We ran LAK on r2SCAN geometries on an O atom (bonded to 2 In and 1 Zn; 2.85 Å from the defect) at interstitial H (charge +1; as a hydroxyl; nearest metals Zn at 2.6 Å, Zn at 2.6 Å, Zn at 2.7 Å, In at 2.9 Å and Ga at 3.1 Å) in amorphous InGaZnO4 (cooled at 270 K/ps) (remark: such values missed their lab check; a learned potential made the glass) and found that its ¹⁷O C_Q is 4.11 MHz.